{"formula": "CaCdPd", "sg": "Pnma", "case": "neutral Ca_Cd defect, 24 atoms per supercell", "xc": "r2SCAN", "avg. 1NN radial relaxation around the defect (+ outward, − inward) [Å]": 0.065, "largest displacement magnitude among host-lattice atoms [Å]": 0.110}
{"formula": "ZrCo5", "sg": "F-43m", "case": "neutral Co-on-Zr antisite, 24-atom cell, Co-rich", "xc": "LAK", "remark": "doubtful: it includes the strain energy of another functional's geometry", "formation enthalpy [eV]": 0.47}
{"formula": "La3ScSn12", "sg": "P4/mmm", "case": "neutral V_Sn defect (site 5 of 5), 32-atom cell, chemical potentials of the pure elements", "xc": "r2SCAN+SOC", "remark": "doubtful: it includes the strain energy of another functional's geometry", "formation enthalpy [eV]": 0.26}
{"formula": "As4Ca3Cu2Mn2", "sg": "P-3m1", "xc": "r2SCAN", "near-Fermi-level density of states (DOS, window half-width ≈ 0.4 eV) [states/eV per atom]": 0.153, "max. atomic spin moment ms [Bohr magnetons]": 4.159}
{"formula": "Ge2MgRu2", "sg": "P4/mbm", "case": "Fe_Ru defect, on 1 of 12 sublattice sites", "xc": "PBEsol", "substitutional energy [eV]": 0.50}
{"formula": "CaRhSi", "sg": "P4/nmm", "xc": "HISS", "near-Fermi-level density of states (DOS, window half-width ≈ 0.2 eV) [states/eV per atom]": 0.341}
{"formula": "Au5Pd4", "sg": "I4/mmm", "case": "(100) slab, 8.5 Å thick film", "xc": "HSE06", "remark": "doubtful: it includes the strain energy of another functional's geometry", "γ_surf [J m-2]": 1.41}
{"formula": "GaLiO4Zn2", "sg": "I-42m", "xc": "r2SCAN", "cell parameter a [Å]": 4.508, "cell parameter along the c axis [Å]": 8.872}
{"formula": "In2SbBi", "sg": "I-42d", "case": "neutral In vacancy, 32-atom cell, from the pure elements", "xc": "PET-OMat-S (machine-learned potential)", "formation enthalpy [eV]": 1.67}
{"formula": "B1 magnesium selenide", "case": "Mo_Mg defect, on 1 of 27 sublattice sites", "xc": "PBEsol+SOC", "remark": "doubtful: the moment doesn't fit the electron count, so bands are partly filled on this k-mesh", "M_tot per cell [Bohr magnetons]": 2.743, "max. atomic spin moment ms [Bohr magnetons]": 2.130, "maximum magnitude of the site-projected orbital moment [Bohr magnetons]": 0.071}
{"formula": "CoNiSb2Zr2", "sg": "I-42d", "case": "(110) slab, 6.4 Å thick film", "xc": "HISS", "remark": "doubtful: it includes the strain energy of another functional's geometry", "γ_surf [J m-2]": 1.58}
{"formula": "NTi2Zn MAX phase", "xc": "LDA", "near-Fermi-level density of states (DOS, window half-width ≈ 0.4 eV) [states/eV per atom]": 0.565}
{"formula": "ε-indium sulphide", "case": "Na_In defect, on 1 of 12 sublattice sites", "xc": "r2SCAN", "M_tot per cell [Bohr magnetons]": 2.002, "max. atomic spin moment ms [Bohr magnetons]": 0.343}
{"formula": "NbMo2", "sg": "I4/mmm", "case": "(001) surface, 14.3 Å film", "xc": "r2SCAN", "work function Φ [eV]": 3.81}
{"formula": "Re₂SeTe₃", "sg": "P1̄", "case": "neutral Re on the Se site, 36-atom supercell, referenced to the pure elements", "xc": "r2SCAN+rVV10", "formation enthalpy [eV]": 5.54}
{"formula": "N3OZr4", "sg": "Cmmm", "xc": "r2SCAN", "E_f [eV atom⁻¹]": -2.12}